{"formula": "Ti6N2O", "sg": "P-31m", "case": "neutral Ti interstitial, 27-atom cell", "xc": "HSE06 hybrid DFT", "density of states within about 0.4 eV of the Fermi level [states/eV per atom]": 0.369}
{"formula": "Al₃Ni₄Hf", "sg": "R-3m", "xc": "HSE06 hybrid DFT", "density of states within about 0.4 eV of the Fermi level [states/eV per atom]": 0.377}
{"formula": "La2IrRhP2O2", "sg": "P-4m2", "case": "neutral O vacancy (site 2 of 2), 32-atom cell", "xc": "HSE06 hybrid DFT", "density of states within about 0.4 eV of the Fermi level [states/eV per atom]": 0.339}
{"formula": "CuCN2", "sg": "Cmcm", "xc": "r²SCAN+D3(BJ)", "remark": "doubtful", "density of states within about 0.4 eV of the Fermi level [states/eV per atom]": 0.307}
{"formula": "Ag3CuZn12", "sg": "P4/mmm", "case": "Hg substituting for Ag (site 2 of 2), 16.7% Hg", "xc": "r2SCAN meta-GGA", "remark": "doubtful: the k-mesh, or the interpolation on it, may be too coarse", "density of states within about 0.4 eV of the Fermi level [states/eV per atom]": 0.283}
{"formula": "Au2InSn3", "sg": "P-6m2", "case": "neutral Sn-on-In antisite, 36-atom cell", "xc": "DFT (PBEsol)", "density of states within about 0.4 eV of the Fermi level [states/eV per atom]": 0.432}
{"formula": "CdLaPd", "sg": "P-62m", "xc": "OFR2", "density of states within about 0.4 eV of the Fermi level [states/eV per atom]": 0.686}
{"formula": "Ru5Sn7", "sg": "I4mm", "case": "Bi substituting for Sn (site 3 of 3), 4.76% Bi", "xc": "HSE06 hybrid DFT", "remark": "doubtful: the average over energy may be far from the value at the Fermi level itself, and can even change the other way", "density of states within about 0.4 eV of the Fermi level [states/eV per atom]": 0.505}
{"formula": "Y2Cu2Te", "sg": "P-6m2", "case": "Ni substituting for Cu (site 2 of 2), 1 in 12", "xc": "DFT (PBEsol)", "density of states within about 0.4 eV of the Fermi level [states/eV per atom]": 0.635}
{"formula": "Ti8Co2PdSb4", "sg": "C2", "case": "Ta substituting for Ti, 1 in 16", "xc": "HSE06 hybrid DFT", "density of states within about 0.4 eV of the Fermi level [states/eV per atom]": 0.544}
{"formula": "In3PSb2", "sg": "P-3m1", "case": "Ge substituting for P, 1 in 4", "xc": "r²SCAN+SOC", "density of states within about 0.4 eV of the Fermi level [states/eV per atom]": 0.476}
{"formula": "Sc₄SiAsS₂", "sg": "P2/m", "case": "neutral arsenic vacancy, periodic cell with 32 atoms", "xc": "HISS", "density of states within about 0.4 eV of the Fermi level [states/eV per atom]": 0.249}
{"formula": "Ir₅Ge₇", "sg": "I4mm", "case": "neutral antisite germanium on the iridium sublattice (10-fold site), periodic cell with 36 atoms", "xc": "SG4", "density of states within about 0.4 eV of the Fermi level [states/eV per atom]": 0.230}
{"formula": "Mo₂W₃Ta₂", "sg": "C2/m", "case": "neutral antisite molybdenum on the tungsten sublattice (8-fold site), periodic cell with 28 atoms", "xc": "HISS", "density of states within about 0.4 eV of the Fermi level [states/eV per atom]": 0.420}
{"formula": "NiIr₉Ti₂", "sg": "P4/mmm", "xc": "HSE06 hybrid DFT", "density of states within about 0.4 eV of the Fermi level [states/eV per atom]": 0.643}
{"formula": "Al₃Ir", "sg": "P6₃/mmc", "case": "cobalt substitutional on iridium, with 12.5% cobalt", "xc": "HSE06 hybrid DFT", "density of states within about 0.4 eV of the Fermi level [states/eV per atom]": 0.172}